Simulation summary

1. 4H-SiC, B_Si–Mg_Si center, 4H polytype, charge +1, spin 1, on the quasi-cubic site of Si and the quasi-cubic site of Si, about C1 symmetry, nucleus: C with 3 Si at 1.85 to 1.87 Å and 1 Mg at 2.21 Å, 3.36 Å from the atom with the most spin: HSE06 hybrid DFT A_iso(¹³C) 24.3 MHz, dipolar part of the ¹³C hyperfine interaction, (A∥ − A_iso)/2 17.5 MHz, site spin magnetisation (Voronoi-cell integration) 0.376 electrons, integrated s spin density inside the atomic PAW sphere 0.013 electrons, N_p↑ − N_p↓ in the atom's PAW sphere 0.200 electrons